AMSET without the carriers' screening of phonons (r²SCAN's bands fitted to HSE06's, with spin-orbit coupling) run on HgAs2 (Pna21, No. 33), temperature: 600, bands: hse06, carriers: electrons, doping: 19 finished: rate at which polar phonons scatter electrons in the pure crystal at 600 K = 39.2 per ps, Seebeck coefficient with 10¹⁹ electrons per cm³ at 600 K by AMSET = -201 μV/K